First-principles data

Sc3Zr2N5 [C2/m] / r2SCAN meta-GGA / formation enthalpy -2.13 eV atom⁻¹
rhombohedral Ag3Cd5Ga9Te20 [R3, no. 146] / r2SCAN+rVV10 / formation enthalpy -0.35 eV atom⁻¹
PrAg2Al3 [P6/mmm] / GGA-PBEsol / formation enthalpy -0.40 eV atom⁻¹
hexagonal AuGaO2 [P6_3/mmc, no. 194] / r2SCAN meta-GGA / formation enthalpy -1.33 eV atom⁻¹
orthorhombic ZrNb5InSb [Pmm2, no. 25] / r2SCAN+rVV10 / formation enthalpy -0.21 eV atom⁻¹
orthorhombic Pr2ZnGe4 [Pnma, no. 62] / GGA-PBEsol / formation enthalpy -0.63 eV atom⁻¹
Mn5Ni [Amm2] / r2SCAN meta-GGA / formation enthalpy -0.07 eV atom⁻¹
monoclinic CrWO4 [C2/m, no. 12] / r2SCAN meta-GGA / formation enthalpy -2.35 eV atom⁻¹
KGaTe2 [C2/c] / vdW-DF-cx / formation enthalpy -0.67 eV atom⁻¹
trigonal Rb3MgTiBr9 [P3m1, no. 156] / r2SCAN meta-GGA / formation enthalpy -1.71 eV atom⁻¹
monoclinic CaZn3Sb8O16 [P2, no. 3] / r2SCAN+rVV10 / formation enthalpy -1.62 eV atom⁻¹
TlAlSiO4 [R3c] / r2SCAN meta-GGA / formation enthalpy -2.70 eV atom⁻¹
monoclinic CoAl(BO3)2 [P2_1/c, no. 14], NSP calculation / r2SCAN meta-GGA / formation enthalpy -2.42 eV atom⁻¹
tetragonal ZnBe4O5 [I-4, no. 82] / r2SCAN+U / formation enthalpy -2.73 eV atom⁻¹
rhombohedral Cs4Sr4(AsO3)3(BO3) [R3, no. 146] / r2SCAN meta-GGA / formation enthalpy -2.31 eV atom⁻¹
trigonal K5Li2Sr2Te3 [P-3m1, no. 164] / r2SCAN+rVV10 / formation enthalpy -0.93 eV atom⁻¹